Relaxed structures from a DFT study of Al on Hf's site next to Si on Hf's site in HfZrO4 (Pc); polar orthorhombic phase, Hf and Zr in alternate (001) planes

They can include metastable forms, forms that only their symmetry keeps from distorting, and reference structures, such as a clean host or a free molecule. Many lattices were held, and may come from another functional. Learned potentials proposed many of the starting structures, and made any amorphous part.

A supercell with the defect (1 Al, 50 Hf, 208 O, 1 Si and 52 Zr atoms, charge -1), relaxed in r2SCAN:
312
Lattice="-5.2654 -15.1533 0.008 0.0231 5.0511 -15.2342 15.7886 0 5.0542" pbc="T T T"
Al -4.802 -8.921 -15.035
O -3.78 -10.221 -13.957
O 1.456 -0.186 -13.967
O -1.178 0.208 -13.966
O -1.16 -4.852 -13.947
O 0.703 -7.939 -13.422
O -1.906 -7.201 -13.403
O 0.71 -2.877 -13.423
O -1.9 -2.147 -13.414
O 0.732 2.194 -13.448
O 3.338 2.897 -13.422
Zr -2.752 -8.891 -12.669
Zr 2.495 -8.917 -12.695
Zr -0.124 -6.235 -12.686
Zr 2.493 -3.864 -12.691
Zr -2.725 -3.84 -12.655
Zr -0.125 -1.172 -12.694
Zr 5.136 -1.201 -12.7
Zr 2.502 1.188 -12.695
Zr 5.131 3.869 -12.697
O 6.27 -5.048 -11.552
O -4.026 -10.282 -11.408
O 1.225 -10.294 -11.402
O -1.396 -9.909 -11.395
O 3.831 -9.914 -11.405
O 1.203 -5.229 -11.402
O -1.395 -4.866 -11.389
O 3.769 -4.888 -11.409
O 1.244 -0.175 -11.412
O 6.504 -0.196 -11.414
O 9.137 0.147 -11.407
O 3.879 0.199 -11.416
O 11.681 4.955 -11.414
O 8.86 -5.496 -11.224
O 9.762 -2.34 -10.953
O -3.366 -7.887 -10.864
O 1.906 -7.903 -10.882
O 7.298 -7.8 -10.903
O -0.726 -7.255 -10.861
O 4.561 -7.241 -10.884
O 1.905 -2.841 -10.867
O -0.721 -2.194 -10.877
O 4.545 -2.191 -10.888
O 1.929 2.199 -10.87
O 7.186 2.192 -10.877
O 12.429 2.214 -10.923
O 9.805 2.848 -10.881
O 4.554 2.862 -10.868
O 7.193 -2.865 -10.842
Si 8.562 -6.915 -10.351
Hf 2.789 -6.222 -10.155
Hf 2.828 -1.17 -10.161
Hf 13.353 -1.163 -10.171
Hf 0.187 1.195 -10.166
Hf 5.453 1.173 -10.165
Hf 10.724 1.17 -10.179
Hf 8.081 3.878 -10.161
Hf 13.355 3.881 -10.185
Hf -2.444 -11.273 -10.147
Hf 0.187 -8.93 -10.147
Hf 5.442 -8.883 -10.132
Hf -2.445 -6.22 -10.136
Hf 0.181 -3.87 -10.147
Hf 5.427 -3.895 -10.131
Hf 10.753 -3.851 -10.054
Hf 8.073 -1.187 -10.143
O 9.464 -9.864 -9.058
O -3.829 -10.285 -8.882
O 1.452 -10.278 -8.882
O 6.767 -10.247 -8.898
O -1.192 -9.911 -8.876
O 4.107 -9.914 -8.903
O 1.415 -5.249 -8.884
O 6.599 -5.19 -8.873
O 12.029 -5.21 -8.873
O -1.203 -4.858 -8.877
O 4.005 -4.841 -8.897
O 1.435 -0.185 -8.892
O 6.71 -0.165 -8.901
O 11.982 -0.157 -8.906
O 4.071 0.198 -8.894
O 9.345 0.203 -8.9
O 9.449 -4.732 -8.771
O 8.63 -7.159 -8.704
O 11.256 -7.897 -8.401
O 3.363 -7.233 -8.369
O 11.312 -2.81 -8.351
O 8.621 -2.154 -8.354
O 11.25 2.194 -8.377
O 13.885 2.918 -8.351
O 0.705 -7.929 -8.336
O 6.002 -7.933 -8.338
O -1.935 -7.219 -8.33
O 0.698 -2.885 -8.342
O 5.989 -2.821 -8.348
O 3.328 -2.157 -8.343
O 0.701 2.174 -8.349
O 5.964 2.178 -8.347
O 3.332 2.889 -8.343
O 8.603 2.898 -8.341
Zr 7.802 -8.872 -7.681
Zr 5.153 -6.189 -7.665
Zr 7.748 -3.929 -7.691
Zr 15.667 3.918 -7.708
Zr -0.148 -11.283 -7.6
Zr 5.14 -11.278 -7.616
Zr -2.788 -8.918 -7.598
Zr 2.495 -8.901 -7.607
Zr -0.15 -6.23 -7.601
Zr 10.417 -6.197 -7.642
Zr 2.48 -3.863 -7.614
Zr -0.144 -1.175 -7.628
Zr 5.122 -1.177 -7.611
Zr 10.375 -1.158 -7.614
Zr 2.491 1.184 -7.619
Zr 7.751 1.198 -7.618
Zr 13.034 1.206 -7.634
O 6.526 -10.271 -6.369
O 9.136 -9.913 -6.408
O 14.402 0.199 -6.361
O -4.04 -10.289 -6.31
O 1.232 -10.288 -6.328
O -1.41 -9.916 -6.319
O 3.873 -9.912 -6.345
O 1.238 -5.236 -6.329
O 6.513 -5.25 -6.325
O 11.759 -5.228 -6.342
O -1.406 -4.868 -6.324
O 3.885 -4.852 -6.348
O 9.117 -4.882 -6.312
O 1.238 -0.194 -6.327
O 6.5 -0.182 -6.338
O 11.772 -0.176 -6.348
O 3.861 0.203 -6.324
O 9.13 0.197 -6.339
O 7.194 -7.894 -5.865
O 9.756 -7.298 -5.933
O -3.344 -12.954 -5.801
O -0.716 -12.29 -5.77
O -3.368 -7.912 -5.784
O 1.915 -7.905 -5.789
O -0.723 -7.252 -5.782
O 4.553 -7.243 -5.797
O 1.922 -2.856 -5.779
O 7.186 -2.863 -5.8
O 12.451 -2.859 -5.782
O -0.715 -2.205 -5.828
O 4.549 -2.183 -5.784
O 9.824 -2.185 -5.797
O 7.18 2.198 -5.793
O 12.444 2.203 -5.812
O 9.822 2.865 -5.805
O 15.086 2.873 -5.828
Hf -2.457 -11.283 -5.054
Hf 2.815 -11.27 -5.082
Hf 8.093 -11.268 -5.12
Hf 0.177 -8.934 -5.068
Hf 5.459 -8.918 -5.111
Hf 10.706 -8.926 -5.115
Hf -2.455 -6.229 -5.066
Hf 2.835 -6.219 -5.088
Hf 8.07 -6.22 -5.083
Hf 0.181 -3.868 -5.062
Hf 5.462 -3.869 -5.089
Hf 10.701 -3.877 -5.083
Hf 2.816 -1.166 -5.064
Hf 8.072 -1.19 -5.09
Hf 13.346 -1.161 -5.1
Hf 0.188 1.167 -5.093
Hf 5.441 1.168 -5.073
Hf 10.71 1.174 -5.086
O -3.839 -10.308 -3.774
O 1.431 -10.295 -3.811
O 6.701 -10.292 -3.842
O -1.205 -9.917 -3.798
O 4.068 -9.904 -3.831
O 9.328 -9.908 -3.84
O 1.436 -5.25 -3.815
O 6.7 -5.239 -3.809
O 11.958 -5.238 -3.823
O -1.196 -4.889 -3.812
O 4.07 -4.864 -3.823
O 9.335 -4.873 -3.806
O 1.436 -0.198 -3.777
O 6.697 -0.192 -3.819
O 11.961 -0.186 -3.831
O 4.066 0.189 -3.801
O 9.33 0.189 -3.821
O 14.592 0.199 -3.85
O -4.545 -12.983 -3.306
O 0.692 -12.988 -3.259
O 3.325 -12.265 -3.272
O 8.592 -12.259 -3.29
O 0.691 -7.943 -3.26
O 5.976 -7.928 -3.302
O 11.222 -7.924 -3.311
O -1.941 -7.237 -3.256
O 3.329 -7.216 -3.264
O 8.609 -7.237 -3.3
O 0.689 -2.889 -3.262
O 5.96 -2.887 -3.264
O 11.216 -2.886 -3.273
O 3.333 -2.17 -3.266
O 8.589 -2.17 -3.272
O 13.855 -2.158 -3.291
O 11.221 2.168 -3.282
O -1.95 -12.277 -3.235
Zr 5.114 -11.276 -2.555
Zr 10.38 -11.286 -2.553
Zr 7.745 -8.928 -2.554
Zr 2.472 -3.867 -2.551
Zr 13.009 -3.862 -2.552
Zr 13.014 1.192 -2.564
Zr -2.824 -13.971 -2.474
Zr -0.164 -11.294 -2.527
Zr -2.802 -8.915 -2.507
Zr 2.481 -8.917 -2.54
Zr -0.152 -6.24 -2.534
Zr 5.117 -6.235 -2.543
Zr 10.379 -6.242 -2.531
Zr 7.748 -3.872 -2.53
Zr -0.16 -1.157 -2.486
Zr 5.108 -1.19 -2.535
Zr 10.377 -1.182 -2.546
Zr 7.745 1.185 -2.548
O 1.214 -10.286 -1.255
O 6.493 -10.291 -1.278
O 3.859 -9.913 -1.269
O 1.229 -5.241 -1.256
O 6.484 -5.239 -1.256
O 11.757 -5.243 -1.266
O -1.418 -4.875 -1.257
O 3.855 -4.86 -1.262
O 6.487 -0.188 -1.26
O 11.757 -0.179 -1.278
O 9.119 0.189 -1.263
O 14.396 0.189 -1.303
O -1.443 -9.931 -1.237
O 9.125 -9.908 -1.224
O 9.117 -4.876 -1.247
O 1.113 -0.097 -1.174
O 3.836 0.172 -1.248
O 9.816 -12.304 -0.754
O 7.169 -7.9 -0.763
O 1.907 -12.956 -0.719
O 7.177 -12.954 -0.732
O -0.72 -12.3 -0.699
O 4.542 -12.295 -0.727
O 1.91 -7.908 -0.712
O 9.807 -7.257 -0.713
O -0.723 -7.248 -0.707
O 4.546 -7.247 -0.716
O 7.171 -2.854 -0.717
O 12.426 -2.859 -0.742
O 1.898 -2.828 -0.743
O -0.741 -2.245 -0.712
O 4.536 -2.192 -0.704
O 9.802 -2.197 -0.724
O -3.346 -12.972 -0.645
Hf 0.175 -13.983 0.006
Hf 5.436 -13.976 -0.009
Hf -2.463 -11.295 0.031
Hf 2.807 -11.271 -0.009
Hf 8.081 -11.295 0.003
Hf 0.173 -8.927 0.007
Hf 5.463 -8.93 -0.002
Hf 10.696 -8.941 0.024
Hf 8.065 -6.253 0.02
Hf 2.814 -6.226 -0.005
Hf 0.181 -3.881 -0.006
Hf 5.436 -3.877 -0.005
Hf 10.701 -3.881 -0.007
Hf 2.788 -1.164 0.008
Hf 8.074 -1.174 -0.005
Hf 13.355 -1.187 -0.038
O 6.714 -10.305 1.238
O 11.952 -0.223 1.236
O 14.601 0.173 1.194
O -1.194 -14.958 1.279
O 1.432 -10.291 1.267
O 4.062 -9.901 1.253
O 6.691 -5.231 1.263
O 11.954 -5.238 1.25
O 4.059 -4.862 1.262
O 9.318 -4.87 1.266
O 6.695 -0.19 1.261
O 9.327 0.188 1.257
O 9.342 -9.917 1.394
O 8.63 -12.336 1.737
O 13.866 -2.219 1.721
O 5.952 -12.99 1.791
O 3.298 -12.273 1.791
O 6.001 -7.926 1.779
O 11.237 -7.926 1.79
O 8.571 -7.255 1.81
O 3.327 -7.217 1.808
O 5.951 -2.886 1.813
O 11.202 -2.886 1.801
O 8.577 -2.167 1.808
Zr 7.744 -14.016 2.468
Zr 5.091 -11.281 2.525
Zr 10.342 -6.26 2.522
Zr 7.739 -3.872 2.54
Zr 13.004 -3.86 2.513
Zr 10.364 -1.177 2.545
Zr 10.38 -11.37 2.554
Zr 7.7 -9.002 2.649
O 14.172 -0.038 3.624
O 11.729 -5.264 3.816
O 11.637 -10.28 3.852
O 9.901 -12.73 4.322
O 12.445 -7.907 4.368

A supercell with the defect (51 Hf, 208 O, 1 Si and 52 Zr atoms), relaxed in r2SCAN:
312
Lattice="-5.2654 -15.1533 0.008 0.0231 5.0511 -15.2342 15.7886 0 5.0542" pbc="T T T"
Si -3.236 -6.884 -14.455
O 1.445 -0.173 -13.977
O -1.193 0.224 -13.959
O -3.84 -10.247 -13.94
O -1.184 -9.915 -13.931
O -1.136 -4.756 -13.865
O -1.982 -7.254 -13.485
O 0.68 -7.912 -13.44
O 0.736 -2.85 -13.401
O -1.94 -2.117 -13.377
O 0.719 2.177 -13.426
O 3.332 2.899 -13.397
Zr 2.479 -8.91 -12.704
Zr -0.135 -6.176 -12.728
Zr -2.707 -3.867 -12.733
Zr 2.486 -3.853 -12.701
Zr -0.131 -1.179 -12.701
Zr 5.129 -1.183 -12.704
Zr 2.503 1.171 -12.693
Zr 5.162 3.839 -12.696
Zr -2.714 -9.068 -12.581
O -4.022 -10.303 -11.402
O 1.232 -10.283 -11.403
O -1.382 -9.976 -11.372
O 3.864 -9.906 -11.42
O 1.221 -5.239 -11.42
O 6.48 -5.242 -11.412
O -1.407 -4.879 -11.378
O 3.861 -4.86 -11.413
O 1.25 -0.196 -11.41
O 6.517 -0.193 -11.422
O 3.879 0.184 -11.413
O 9.142 0.197 -11.426
O 11.764 4.857 -11.425
O -3.371 -7.917 -10.906
O 1.914 -7.898 -10.873
O 7.182 -7.913 -10.882
O -0.756 -7.295 -10.944
O 4.552 -7.244 -10.864
O 7.18 -2.855 -10.867
O -0.701 -2.193 -10.861
O 4.554 -2.192 -10.872
O 9.812 -2.192 -10.911
O 1.92 2.177 -10.868
O 7.189 2.2 -10.89
O 12.458 2.188 -10.877
O 4.562 2.832 -10.862
O 9.826 2.862 -10.88
O 1.931 -2.868 -10.846
Hf 10.624 -8.986 -10.222
Hf 5.448 -8.931 -10.164
Hf -2.444 -6.237 -10.157
Hf 2.821 -6.221 -10.159
Hf 8.066 -6.227 -10.171
Hf 5.444 -3.877 -10.166
Hf 10.703 -3.853 -10.215
Hf 2.825 -1.177 -10.153
Hf 8.087 -1.167 -10.178
Hf 13.365 -1.156 -10.18
Hf 5.466 1.158 -10.16
Hf 10.714 1.165 -10.176
Hf 8.091 3.879 -10.169
Hf 13.329 3.861 -10.173
Hf -2.435 -11.335 -10.106
Hf 0.199 -8.916 -10.146
Hf 0.188 -3.875 -10.144
Hf 0.188 1.156 -10.148
O 11.993 -5.386 -9.035
O -3.828 -10.291 -8.896
O 1.452 -10.287 -8.889
O 6.706 -10.292 -8.894
O -1.185 -9.925 -8.893
O 4.079 -9.914 -8.891
O 9.344 -9.89 -8.884
O 1.44 -5.24 -8.892
O 6.703 -5.244 -8.89
O -1.191 -4.873 -8.878
O 4.071 -4.858 -8.891
O 9.326 -4.851 -8.895
O 1.434 -0.197 -8.881
O 6.708 -0.203 -8.897
O 11.956 -0.206 -8.908
O 4.07 0.192 -8.888
O 9.344 0.175 -8.907
O 11.371 -7.761 -8.519
O 0.705 -7.928 -8.354
O -1.918 -7.231 -8.371
O 8.63 -7.244 -8.354
O 8.616 -2.173 -8.366
O 5.978 2.16 -8.362
O 11.235 2.161 -8.36
O 8.606 2.879 -8.363
O 5.976 -7.931 -8.349
O 3.337 -7.215 -8.346
O 11.25 -2.973 -8.348
O 0.696 -2.891 -8.328
O 5.959 -2.884 -8.341
O 3.334 -2.162 -8.337
O 0.706 2.167 -8.349
O 3.333 2.875 -8.33
O 13.855 2.899 -8.347
Zr -0.125 -11.287 -7.616
Zr 5.116 -11.297 -7.615
Zr -2.77 -8.922 -7.622
Zr 2.494 -8.918 -7.609
Zr 7.732 -8.929 -7.607
Zr -0.143 -6.236 -7.599
Zr 5.115 -6.232 -7.616
Zr 10.264 -6.16 -7.556
Zr 2.487 -3.865 -7.613
Zr 7.722 -3.841 -7.627
Zr -0.146 -1.185 -7.597
Zr 5.115 -1.173 -7.606
Zr 10.401 -1.216 -7.636
Zr 2.482 1.171 -7.595
Zr 7.762 1.177 -7.627
Zr 13.013 1.169 -7.633
Zr 15.633 3.838 -7.628
O -4.023 -10.28 -6.352
O -1.384 -9.904 -6.363
O 11.764 -5.241 -6.402
O 11.771 -0.198 -6.355
O 9.147 0.173 -6.358
O 1.238 -10.293 -6.335
O 6.497 -10.293 -6.335
O 3.864 -9.919 -6.332
O 9.132 -9.915 -6.334
O 1.235 -5.238 -6.333
O 6.491 -5.238 -6.331
O -1.402 -4.872 -6.319
O 3.863 -4.862 -6.332
O 9.107 -4.857 -6.332
O 1.229 -0.191 -6.311
O 6.504 -0.182 -6.339
O 3.861 0.181 -6.322
O 14.402 0.197 -6.343
O -3.36 -12.955 -5.793
O -0.712 -12.302 -5.826
O -3.346 -7.9 -5.819
O 1.914 -7.903 -5.804
O 7.176 -7.906 -5.796
O 9.793 -7.253 -5.819
O -0.715 -7.248 -5.784
O 4.549 -7.248 -5.794
O 1.917 -2.854 -5.785
O 7.177 -2.851 -5.798
O 12.466 -2.866 -5.812
O -0.719 -2.199 -5.779
O 4.55 -2.191 -5.786
O 9.819 -2.204 -5.81
O 7.198 2.195 -5.823
O 12.45 2.19 -5.807
O 9.819 2.853 -5.802
O 15.086 2.857 -5.803
Hf -2.442 -11.252 -5.108
Hf 2.807 -11.276 -5.065
Hf 8.078 -11.284 -5.077
Hf 0.181 -8.943 -5.065
Hf 5.44 -8.933 -5.076
Hf 10.702 -8.94 -5.074
Hf 2.811 -6.23 -5.075
Hf 8.05 -6.223 -5.057
Hf 0.182 -3.887 -5.074
Hf 5.439 -3.875 -5.076
Hf 10.741 -3.865 -5.091
Hf 2.814 -1.173 -5.062
Hf 8.08 -1.164 -5.087
Hf 13.353 -1.18 -5.098
Hf 5.461 1.197 -5.072
Hf 10.716 1.167 -5.095
Hf -2.446 -6.248 -5.046
Hf 0.2 1.184 -5.043
O -1.228 -9.927 -3.861
O -3.839 -10.308 -3.845
O 1.442 -10.266 -3.82
O 6.701 -10.292 -3.818
O 4.072 -9.915 -3.815
O 9.33 -9.917 -3.814
O 1.433 -5.236 -3.814
O 6.692 -5.236 -3.811
O 11.968 -5.241 -3.849
O -1.196 -4.862 -3.801
O 4.063 -4.863 -3.814
O 9.335 -4.864 -3.832
O 1.468 -0.163 -3.783
O 6.694 -0.204 -3.818
O 11.962 -0.197 -3.833
O 4.074 0.209 -3.789
O 9.326 0.191 -3.834
O 14.594 0.186 -3.822
O 0.749 -12.956 -3.321
O -1.934 -12.28 -3.343
O 3.346 -12.264 -3.261
O 8.593 -12.271 -3.267
O 0.698 -7.928 -3.27
O 5.963 -7.935 -3.27
O 11.227 -7.924 -3.307
O 3.33 -7.219 -3.267
O 8.589 -7.217 -3.273
O 0.697 -2.874 -3.27
O 5.955 -2.89 -3.26
O 11.229 -2.889 -3.282
O 3.333 -2.171 -3.266
O 8.596 -2.167 -3.281
O 13.859 -2.169 -3.278
O 11.232 2.159 -3.281
O -4.551 -12.994 -3.198
O -1.943 -7.217 -3.228
Zr 10.377 -1.178 -2.553
Zr -2.716 -13.914 -2.512
Zr -0.205 -11.276 -2.473
Zr 5.122 -11.289 -2.542
Zr 10.381 -11.295 -2.538
Zr -2.763 -8.983 -2.469
Zr 2.478 -8.93 -2.533
Zr 7.75 -8.924 -2.534
Zr -0.159 -6.253 -2.516
Zr 5.107 -6.242 -2.536
Zr 10.382 -6.228 -2.549
Zr 2.483 -3.875 -2.543
Zr 7.75 -3.859 -2.54
Zr 13.019 -3.875 -2.549
Zr -0.135 -1.184 -2.532
Zr 5.111 -1.188 -2.529
Zr 7.731 1.198 -2.547
Zr 13.012 1.174 -2.55
O 6.506 -10.294 -1.262
O 3.888 -9.904 -1.26
O 9.131 -9.917 -1.265
O -1.239 -9.747 -1.341
O 1.234 -5.223 -1.26
O 6.497 -5.246 -1.264
O 11.756 -5.235 -1.281
O 3.856 -4.864 -1.258
O 9.127 -4.858 -1.271
O -1.402 -4.825 -1.252
O 6.48 -0.189 -1.261
O 11.763 -0.194 -1.273
O 9.134 0.185 -1.277
O 14.395 0.192 -1.261
O 1.291 -10.334 -1.248
O 1.216 -0.113 -1.242
O 3.818 0.143 -1.236
O -0.679 -12.437 -0.904
O 1.959 -12.997 -0.683
O 7.179 -12.964 -0.719
O 4.559 -12.288 -0.712
O 9.817 -12.292 -0.706
O 1.902 -7.91 -0.726
O 7.172 -7.912 -0.717
O 4.543 -7.24 -0.708
O 9.803 -7.245 -0.738
O 7.171 -2.854 -0.719
O 12.445 -2.854 -0.726
O 1.891 -2.828 -0.733
O -0.713 -2.161 -0.686
O 4.531 -2.204 -0.692
O 9.804 -2.192 -0.729
O -3.373 -12.798 -0.585
O -0.69 -7.17 -0.639
Hf 0.16 -13.954 -0.009
Hf 5.437 -13.982 -0.014
Hf 2.814 -11.275 -0.012
Hf 8.072 -11.273 -0.009
Hf 0.145 -8.962 -0.018
Hf 5.439 -8.936 -0.007
Hf 10.722 -8.925 -0.01
Hf 2.796 -6.236 -0.006
Hf 8.076 -6.227 -0.015
Hf 0.172 -3.878 -0.007
Hf 5.441 -3.892 -0.012
Hf 10.71 -3.871 -0.021
Hf 2.8 -1.184 0.021
Hf 8.07 -1.16 -0.014
Hf 13.345 -1.172 -0.012
O 11.958 -5.222 1.236
O 9.326 -4.859 1.244
O 11.954 -0.187 1.246
O 9.317 0.194 1.247
O 1.425 -10.284 1.261
O 6.681 -10.297 1.26
O 4.05 -9.908 1.262
O 9.311 -9.893 1.253
O 6.689 -5.247 1.254
O 4.052 -4.854 1.262
O 6.694 -0.206 1.276
O 14.602 0.185 1.259
O 11.233 -7.898 1.748
O 5.938 -12.993 1.81
O 3.308 -12.261 1.825
O 8.572 -12.272 1.791
O 5.942 -7.94 1.813
O 3.322 -7.207 1.811
O 8.577 -7.21 1.803
O 5.948 -2.906 1.808
O 11.218 -2.877 1.799
O 8.582 -2.167 1.8
O 13.858 -2.155 1.811
Zr 7.723 -13.959 2.519
Zr 5.092 -11.284 2.535
Zr 10.372 -11.259 2.515
Zr 7.728 -8.914 2.53
Zr 10.387 -6.237 2.502
Zr 7.748 -3.873 2.524
Zr 13.007 -3.868 2.512
Zr 10.363 -1.18 2.523
O 11.59 -10.118 3.677
O 9.045 -9.927 3.824
O 11.752 -5.233 3.796
O 14.357 0.184 3.806
O 9.787 -12.304 4.349
O 12.438 -7.883 4.387
